{"formula": "amorphous Al2O3 with 7.2 OH per nm²", "case": "MoCl5 adsorbed on a full inhibitor layer of iodoethane (bound by EtI + H* → C2H5* + HI; 4.5 per nm²), 1.11 nm² cell", "xc": "optB88-vdW//r2SCAN+rVV10", "remark": "not checked against measurements; one patch of a glass that a learned potential made; the slab has a lower form", "energy of molecular adsorption, with negative values meaning bound [eV]": -1.42}
{"formula": "ion-pair production in the gas phase (e + RuClBr2 → RuClBr⁺ + Br⁻ + e)", "xc": "r2SCAN-D4//ωB97X-D3(BJ)", "remark": "not checked against measurements", "0 K thermochemical threshold energy [eV]": 8.26}
{"formula": "GaP (gallium monophosphide)", "sg": "F-43m, #216", "case": "Mg_Ga at the (111) CTB, rotation twin, charge state -1, relative to the same bulk site on the lower-energy side of the polar boundary", "xc": "HSE06 on r2SCAN geometries (VASP)", "remark": "not checked against measurements; uncertain by about 0.005 eV from the potential step across the fault", "segregation energy E_seg (negative if favourable) in locally hexagonal stacking, 1.2 Å from the fault centre on the anion-face side [eV]": -0.023, "E_seg (cubic stacking, 2.0 Å from the fault midplane toward the cation face) [eV]": -0.019}
{"formula": "the gas-phase dissociation CF2ClCF2Cl⁺ (much stretched) → CF2ClCF2 + Cl⁺", "case": "parent molecule: 1,2-dichlorotetrafluoroethane", "xc": "ωB97M-V//ωB97X-D3(BJ)", "remark": "not checked against measurements; DFT may falsely share the charge between the ion's pieces", "E_diss at 0 K [eV]": 5.17}
{"formula": "RuAl (ruthenium monoaluminide)", "sg": "Pm-3m, #221", "case": "interstitial sulfur atom, S at its preferred site, with 2 Al and 4 Ru in its coordination shell", "xc": "r²SCAN", "q_Bader(S) [e]": -1.24, "S Bader volume [Å^3]": 14.0}
{"formula": "first transition state in the aqueous cleavage of the Si-O bond of Si(OSiH3)2(CH3)-OSiH3 (a cluster model of a low-k organosilicate) by HF2⁻ with NH4⁺", "case": "3 further explicit waters, etchant at 1 mol/L, its parts already together, associative path; at this point: Si-F forms", "xc": "B3LYP-D4/C-PCM", "d(Si–O) for the bond to the leaving group [angstrom]": 1.723, "imaginary frequency (absolute value) [1/cm]": 101, "incipient Si–F bond length [angstrom]": 2.133, "angle of the bond being formed to the leaving-group bond [degrees]": 177}
{"formula": "Mo(CH2CHCH2)Cp(CO)2 adsorbed on Mo(321)", "xc": "RPBE//rev-vdW-DF2", "remark": "the same calculation in rev-vdW-DF2 missed its lab check on binding energies; some starts fell apart, so it may be short-lived", "G_ads (harmonic), 10 Pa, 200 °C [eV]": -0.97, "G_ads (harmonic), 10 Pa, 300 °C [eV]": -0.62, "G_ads (harmonic), 10 Pa, 400 °C [eV]": -0.28}
{"formula": "La/F co-substituted polar orthorhombic HfO2, La at 6.25% of the cation sublattice and F at 3.12% of the anion sublattice", "case": "all stresses relaxed to zero, one SQS model Hf30La2O62F2, homogeneous (not domain-wall) switching with polar and spacer layers swapped", "xc": "HSE06 on r2SCAN+rVV10 geometries", "calculated band gap (at the transition state) [eV]": 6.5}
{"formula": "amorphous InGaZnO4 cooled from the melt at 3 K/ps", "case": "O atom (neighbours Ga at 1.88 Å (which has 4 O), In at 2.22 Å (6 O), In at 2.28 Å (5 O), In at 2.31 Å (6 O)), quenched structure 2, no defects, broadening of 1 eV, energy axis shifted so the ZnO peak matches experiment", "xc": "r2SCAN with a full core hole", "remark": "such values missed their lab check; a learned potential made the glass", "oxygen K-edge photoabsorption onset (defined by σ reaching 0.25 Mb) [eV]": 532.22, "centre of gravity of the oxygen K-edge X-ray absorption spectrum over 528–548 eV [eV]": 538.31, "1st peak energy in O K-XANES (of 2 peaks) [eV]": 533.8, "energy position of oxygen K-edge XANES peak 2 of 2 [eV]": 539.1}
{"formula": "dissociation of adsorbed C2H4 into adsorbed CH2CH and H on CH-precovered Rh(111) (4.0 CH per nm²)", "case": "lateral cell area: 1.01 nm²", "xc": "rev-vdW-DF2", "remark": "not checked against measurements", "reaction energy relative to isolated adsorbed species, without coadsorbate interactions [eV]": -0.11}
{"formula": "Mg3Pd intermetallic", "sg": "P6_3/mmc, #194", "case": "r2SCAN-relaxed structure", "xc": "PBEsol + Boltzmann transport with a constant mean free path", "remark": "the same calculation in r2SCAN missed its lab check; a component's sign depends on the scattering that is assumed", "ordinary low-field Hall coefficient RH for B ∥ a at 295 K (negative for electrons) [×10⁻¹⁰ m³/C]": -0.252, "low-field ordinary Hall coeff. (295 K, B ∥ c, n-type negative) [×10⁻¹⁰ m³/C]": 0.623, "ordinary Hall effect (OHE) coefficient averaged over orientations at 295 K (weak field, negative for electrons) [×10⁻¹⁰ m³/C]": 0.040}
{"formula": "gas-phase ion-pair formation e⁻ + TaEtCl2 → TaEtCl⁺ (rearranged) + Cl⁻ + e⁻", "xc": "PBE0-D3(BJ)//ωB97X-D3(BJ)", "remark": "not checked against measurements; a ground state's spin is unsure", "0 K thermochemical threshold energy [eV]": 8.11}
{"formula": "Si(100)-(2×1) with H-Si-Si-H surface dimers", "case": "reaction Si-H* + Ti(NMe2)4 → Si-Ti(NMe2)3* + HNMe2 (ligand exchange on a hydrogen-ended surface), lateral cell area of 1.18 nm²", "xc": "HSE06-D3(BJ)//r2SCAN+rVV10", "remark": "not checked against measurements; a lower path may exist", "surface reaction barrier from the adsorbed reactant, E_act [eV]": 0.58, "apparent activation energy (TS relative to the separated reactants) [eV]": -0.19, "reverse barrier from the adsorbed products [eV]": 0.34, "overall reaction barrier, maximum energy rise from any state to a subsequent state, including product desorption [eV]": 0.58}
{"formula": "gaseous [Sr(OEt)2]2", "xc": "PBE0-D3(BJ)", "permanent dipole moment [D]": 9.50, "highest occupied molecular orbital eigenvalue, ε_HOMO [eV]": -5.50, "calculated E_gap (HOMO-LUMO) [eV]": 4.17, "E_ZPVE [kJ mol⁻¹]": 724.2, "standard molar entropy S°_m(298 K) [J/(mol K)]": 704, "harmonic frequency of the strongest IR band [1/cm]": 1174}
{"formula": "zinc blende AlN doped with 4.17% In on the cation sites", "case": "relaxed lattice parameters and positions (zero stress), one Al46In2N48 SQS, no configurational averaging", "xc": "LDA", "remark": "not checked against measurements", "a [angstrom]": 4.366}
{"formula": "amorphous SiO2 with 4.1×10¹⁴ OH/cm²", "case": "reaction Mo(CO)6 → Mo(CO)5* + CO at a full inhibitor layer of acetic acid (bound by AcOH + OH* → C2H3O2* + H2O; 3.4 per nm²), slab cell with a surface area of 1.45 nm²", "xc": "r2SCAN+rVV10", "remark": "one patch of a glass that a learned potential made; the slab has a lower form", "length of the reacting Mo–O bond in the transition-state structure [angstrom]": 2.95, "length of the reacting Mo–C bond in the transition-state structure [angstrom]": 3.12}